Calculated properties

MgHgO2 in R-3m by GLLB-SC → calculated GLLB-SC band gap 4.01 eV
Mo9 Ni1 Si6 in Cm, No. 8 by r2SCAN+rVV10, from the optical spectrum → Drude plasma frequency 2.12 eV
(130) Au2 La1 Pt1 surface in C2/c, No. 15 by r2SCAN → E_vac − EF 4.08 eV
As1 S2 Sc3 in Immm, No. 71 by anisotropic Eliashberg theory in r2SCAN → Tc (anisotropic Eliashberg, r2SCAN, any SOC correction included) 0.7 K
Mg1 Tb1 in Pm3̄m, No. 221 by r2SCAN (remark: 4f moments left out) → magnetization M 0.00 μB/atom
sodium zinc orthosilicate in Pc, No. 7 by r2SCAN+rVV10 → lowest zone-center optical phonon frequency 100 cm-1, highest Γ-point phonon frequency including LO–TO splitting 991 cm-1
(210) Be1 Cd3 S4 surface in Pmn2₁, No. 31 by r2SCAN+rVV10 → surface energy γ 0.56 J m⁻²
Ge1 S2 Y3 in P3̄m1, No. 164 by r2SCAN → electrical resistivity of a square nanowire 8 nm wide at 300 K (r2SCAN, with any SOC correction) 64.3 micro-ohm cm, Drude relaxation time at 300 K (r2SCAN, with any spin-orbit correction) 9.2 fs, Ziman resistivity ρe-ph at T = 77 K (r²SCAN plus SOC correction, if any) 5.42 micro-ohm cm, plasma frequency (r2SCAN, with any SOC correction) 3.80 eV, relative increase in electron-phonon resistivity with temperature at 300 K in r²SCAN (spin-orbit correction included, if any) 0.367 % per K, ρ_max/ρ_min over crystal directions 1.01
BiSc3Te2 in Immm, (010) surface by r2SCAN+rVV10 → E_vac − EF 3.48 eV
(101) Pt1 Si1 Ti1 surface in Pnma, No. 62 by r2SCAN → E_vac − EF 4.14 eV
As1 In3 Se6 in P1̄, No. 2 by r2SCAN → clamped-ion permittivity ε∞ computed with the r2SCAN functional 8.67
MnCo5Ga4 in P4/mmm by r2SCAN → G 92 GPa, Young's modulus of elasticity 236 GPa
Mg1 O6 Sr2 Te1 in C2/m, No. 12 by r2SCAN → calculated electronic band gap 3.55 eV
S2 Sc4 Si1 in Cmc2₁, No. 36 by r2SCAN → formation energy -1.49 eV/atom
AgGa2AsSe2 in I-4m2 by Boltzmann equation in r2SCAN+rVV10 → ratio of maximum to minimum directional lattice thermal conductivity at 300 K from the Boltzmann transport equation with the r2SCAN functional 2.91, minimum principal component of κph(300 K) from the BTE at the r²SCAN level 0.77 W/(m K), mean fractional phonon linewidth ⟨Γ/ω⟩ at T = 300 K from vdW-corrected r²SCAN 3.9 %, BTE-calculated mean phonon thermal conductivity κph at 300 K using the r²SCAN functional 1.75 W/(m K)
C1 Cl1 La1 N2 in P2₁/m, No. 11 by r2SCAN → incompressibility 82 GPa
(113) Pt4 Si1 surface in P4/nmm, No. 129 by r2SCAN → surface energy γ 1.65 J m⁻²
K2Ti4O9 in C2/m by HSE06, of the electrons alone, at long wavelengths → double refraction 0.247, refractive index 1.938
pyrite-type zinc diselenide in Pa3̄, No. 205 by r2SCAN → formation energy -0.43 eV/atom
Hf4 N5 Sc1 in I4/m, No. 87 by r2SCAN → ρ 11.95 g/cm³, formation energy with respect to competing phases 10 meV atom⁻¹, E_coh 7.33 eV/atom, electronic density of states at the Fermi level N(EF) 0.27 per eV per atom
Br3 Rh1 Te6 in R3̄c, No. 167 by r2SCAN+rVV10 → κph,a (300 K, r2SCAN BTE) 0.47 W/(m K), r2SCAN lattice thermal conductivity κL in the b direction at 300 K from the phonon Boltzmann equation 0.47 W/(m K), c-axis phonon thermal conductivity κph at T = 300 K (Boltzmann transport equation, r²SCAN meta-GGA) 2.00 W/(m K), mean free path above which phonons carry half of the heat at 300 K (Boltzmann transport, r²SCAN) 12.8 nm, isotope-pure κph at T = 300 K, averaged over directions (BTE, r2SCAN) 0.99 W/(m K), four-phonon contribution to the total scattering rate of heat-carrying phonons at 300 K (BTE, r2SCAN) 18.0 %
CaRhBi2 in P4/nmm by PBEsol → incompressibility 54 GPa
barium hexaselenohypodiphosphate in P2₁/c, No. 14 by r2SCAN+rVV10 → ρ 4.70 g/cm³, formation energy with respect to competing phases -72 meV atom⁻¹, E_coh 3.99 eV/atom
Ag1 Al1 Ge1 Te4 in I4̄, No. 82 by strained cells' levels (r2SCAN, without spin-orbit coupling) → electron deformation potential 0.5 eV
In3GaBi4 in P-43m by r2SCAN+rVV10 → average volume per atom 32.3 A^3/atom
(111) Al3 Ba2 Ge1 surface in Pmm2, No. 25 by r2SCAN → surface energy γ 0.70 J m⁻²
Cu8 Mn1 in I4/mmm, No. 139 by r2SCAN → formation energy 0.00 eV/atom
Be1 Se2 Zn1 in I4̄2d, No. 122 by r2SCAN → magnetization M 0.00 μB/atom
CaZrTi2O7 in P-1 by r2SCAN+rVV10 → incompressibility 181 GPa
(211) calcium stannate surface in I4/mcm, No. 140 by r2SCAN (remark: perhaps lowered by a distortion) → surface energy γ 1.30 J m⁻²
Rb2 Te3 in Pnma, No. 62, temperature: 600, bands: hse06, carriers: electrons, doping: 19 by strained cells' stresses (r2SCAN) → longitudinal modulus used as AMSET input 23 GPa
(131̄) monoclinic copper germanium sulfide surface in Cc, No. 9 by r2SCAN+rVV10 (remark: may be polar) → surface energy γ 0.62 J m⁻²